| formula | space group | system | method | remark | local moment on the C atom (charge -1, in its PAW sphere) [μB] |
|---|---|---|---|---|---|
| Zn7MgSe8 | F-43m | C(i) defect, atomically ordered alloy | r²SCAN | the spin is unsure; a lower state may be missing | 0.41 |